Simulation summary

According to r²SCAN, ordered In0.6Ga0.4P (space group C2) has an enthalpy of formation of -0.42 eV/atom.
According to PET-OMat-S (machine-learned potential), Mg3Be2Se4Te (space group R3m) has an enthalpy of formation of -0.87 eV/atom.
At the r²SCAN level, Hf2AuAs4 (space group P-4m2) shows an enthalpy of formation of -0.65 eV/atom.
According to HSE, Zr3NbAl2C2 (space group P3m1) (remark: doubtful: it includes the strain energy of another functional's geometry) has an enthalpy of formation of -0.77 eV/atom.
According to rVV10, IrZrTe4 (space group P2/m) has an enthalpy of formation of -0.43 eV/atom.
At the HSE level, Cu3SbTe4 (space group C2/m) (remark: doubtful: it includes the strain energy of another functional's geometry) shows an enthalpy of formation of -0.05 eV/atom.
According to GGA-PBEsol, LiSr2AuO4 (space group P4/mmm) has an enthalpy of formation of -1.97 eV/atom.
According to r²SCAN, Li2PbO3 (space group Cmc21) (remark: doubtful: it includes the strain energy of another functional's geometry) has an enthalpy of formation of -1.52 eV/atom.
According to GGA-PBEsol, KTlC2O6 (space group R-3) has an enthalpy of formation of -1.44 eV/atom.
At the HSE level, ordered Rb0.5Cs0.5AgTe (space group P-3m1) shows an enthalpy of formation of -0.78 eV/atom.
According to SevenNet-l3i5+D3(BJ) (machine-learned potential), Hf2ZrSnS8 (space group P-1) (P-1 order) has an enthalpy of formation of -1.38 eV/atom.
At the rev-vdW-DF2 level, Pb4Zn4S7Se (space group P3m1) shows an enthalpy of formation of -0.59 eV/atom.
At the r²SCAN+rVV10 level, rutile TiO2 (space group P42/mnm) (remark: doubtful: it includes the strain energy of another functional's geometry) shows an enthalpy of formation of -3.39 eV/atom. In the lab, it shows a formation enthalpy of -944 kJ/mol (rutile, 298 K).
According to vdW-DF-cx, Hf6Si2BC (space group C2/m) (remark: doubtful: it includes the strain energy of another functional's geometry) has an enthalpy of formation of -0.77 eV/atom.
According to MACE-MPA-0 (machine-learned potential), TaAsSe (space group P4/nmm) has an enthalpy of formation of -0.32 eV/atom.
At the HSE level, PtMg7 (space group Fm-3m) (remark: doubtful: it includes the strain energy of another functional's geometry) shows an enthalpy of formation of -0.18 eV/atom.
At the PET-OMAD-S (machine-learned potential) level, AgInSiSe4 (space group I-4) shows an enthalpy of formation of -0.40 eV/atom.
At the r²SCAN level, Ta5Au3 (space group P4/mmm) shows an enthalpy of formation of -0.08 eV/atom.
According to PBEsol+D3(BJ), ordered Zn0.75Hg0.25Se (space group Cm) (remark: doubtful: it includes the strain energy of another functional's geometry) has an enthalpy of formation of -0.44 eV/atom.
At the RPA@r²SCAN level, Li4Cu5 (space group I4/mmm) (remark: doubtful: it includes the strain energy of another functional's geometry) shows an enthalpy of formation of 0.00 eV/atom.
At the r²SCAN level, GaAs (space group Cmcm) shows an enthalpy of formation of -0.04 eV/atom. In experiments on GaAs (F-43m), the formation enthalpy is -17 kcal/mol (298 K).
At the r²SCAN level, Mg2Hf7O16 (space group R-3) shows an enthalpy of formation of -3.68 eV/atom.
At the PET-MAD-S 1.6 (machine-learned potential) level, MgPd5Cd2 (space group I4/mmm) shows an enthalpy of formation of -0.47 eV/atom.
According to MACE-MPA-0 (machine-learned potential), ordered Na0.5Li0.5RuO3 (space group C2) (remark: doubtful: it relaxed to a cell whose proportions differ from the given one's by over 8%) has an enthalpy of formation of -1.34 eV/atom.